DFT results

Bi2SbGaTe6 (Pm)
functional: r2SCAN+rVV10+SOC
remark: doubtful: it includes the strain energy of another functional's geometry
ΔHf: -0.16 eV per atom

TaNb2VC2 (P3m1)
functional: PBEsol
ΔHf: -0.53 eV per atom

TaSn2Pt2Se10 (P-3m1), neutral F interstitial, 45-atom cell, from the pure elements
functional: rVV10
defect formation enthalpy ΔHf: -2.97 eV

Ag11CuSn3Sb (Pmm2), neutral Ag vacancy (site 2 of 6), 32-atom cell, from the pure elements
functional: HSE06
remark: doubtful: it includes the strain energy of another functional's geometry
defect formation enthalpy ΔHf: 0.29 eV

LaAu2ZnGa (I-4m2)
functional: PET-OMat-S (machine-learned potential)
remark: doubtful: it relaxed to a cell whose proportions differ from the given one's by over 8%
ΔHf: -0.63 eV per atom

Cu3Au-type ZrPt3(111) slab, 9.2 Å film
functional: r2SCAN+D3(BJ)
theoretical band gap: 0.00 eV

In4Ga2Te3Se3 (P3m1)
functional: HSE06+D3(BJ)
theoretical widest DOS gap near the Fermi level EF: 0.962 eV
theoretical E_LUMO − E_HOMO: 0.962 eV

TaWGeSi3 (P4mm), vanadium-on-W substitution, 1 in 4
functional: PBEsol
substitution energy: -0.34 eV

TaNbVW(110) slab (F-43m), 4.5 Å film
functional: r2SCAN
work function φ: 4.56 eV

In5Ge (Cmmm), (010) surface, 8.2 Å film
functional: HSE06
density of electronic states g(E) within roughly 0.2 eV on either side of the Fermi level: 0.383 states/eV per atom

Eu2BiSb2 (Immm)
functional: HSE06
density of electronic states g(E) within roughly 0.4 eV on either side of the Fermi level: 0.369 states/eV per atom
spin polarisation in the vicinity of the Fermi level: 16.49 %
maximum local spin moment: 6.684 μ_B

InGaS3 (P61), P-on-S substitution (site 2 of 3), 1 in 18
functional: r2SCAN+D4
theoretical E_LUMO − E_HOMO: 1.065 eV

Sr3Cr2O8 (R-3m), neutral vacancy on the Cr sublattice, 26-atom cell
functional: r2SCAN
density of electronic states g(E) within roughly 0.4 eV on either side of the Fermi level: 0.354 states/eV per atom
spin polarisation in the vicinity of the Fermi level: 67.42 %
net spin magnetization integrated over the cell: 5.954 μ_B
maximum local spin moment: 0.994 μ_B

Ag5Pb2O6 (P-31m), neutral B interstitial, 26-atom cell, from the pure elements
functional: r2SCAN+SOC
remark: doubtful: it includes the strain energy of another functional's geometry
defect formation enthalpy ΔHf: -3.53 eV

Ca2VIr3 (P63/mmc)
functional: HSE06
remark: doubtful: it includes the strain energy of another functional's geometry
ΔHf: -0.48 eV per atom

In8Se (I4/mmm), (100) surface, 11.3 Å film
functional: HSE06
remark: doubtful: it includes the strain energy of another functional's geometry
surface energy σ: 0.33 J m⁻²